Calculated properties

According to r²SCAN, Ca on Ga's site in wurtzite GaN in P63mc (charge -1) (remark: such values missed their lab check) has a N 1s BE(defective) − BE(pristine), initial state only, 3-atom mean for the lower-valued of 2 kinds of site at 2.2 Å from the defect centre of -1.43 eV, an initial-state ΔEB(N 1s) w.r.t. perfect crystal (one atom at r = 2.2 Å from defect center, higher-valued of 2 site types at this r) of -1.32 eV and an initial-state N 1s core-level shift ΔEB with respect to the perfect crystal for the atom at 3.1 Å from the defect centre of -0.20 eV.
According to r²SCAN, P on Si's site next to interstitial O in β-Si3N4 in P63/m (charge -1) (remark: such values missed their lab check) has an initial-state N 1s core-level shift ΔEB with respect to the perfect crystal for the atom at 3.9 Å from the defect centre of -0.56 eV, an initial-state Si 2p core-level shift ΔEB with respect to the perfect crystal for the atom at 4.0 Å from the defect centre of -1.40 eV, an initial-state N 1s core-level shift ΔEB with respect to the perfect crystal for the atom at 4.0 Å from the defect centre of -0.72 eV, an initial-state Si 2p core-level shift ΔEB with respect to the perfect crystal for the atom at 4.2 Å from the defect centre of -1.42 eV, an initial-state N 1s core-level shift ΔEB with respect to the perfect crystal for the atom at 4.4 Å from the defect centre of -0.67 eV and a N 1s core-electron binding energy shift ΔCEBE referenced to defect-free bulk (initial-state model, mean of 2 atoms at a distance of 5.3 Å from the defect centre) of -0.71 eV.